{"compound": "α-Ga2O3", "space_group": "R-3c", "system": "Cr on Ga's site", "method": "DFT-r2SCAN", "chromium Bader net charge at a total defect charge of +3 [e]": 2.28, "chromium Bader net charge at a total defect charge of +2 [e]": 2.20, "chromium Bader net charge at a total defect charge of +1 [e]": 2.09, "chromium Bader net charge at a total defect charge of 0 [e]": 1.86}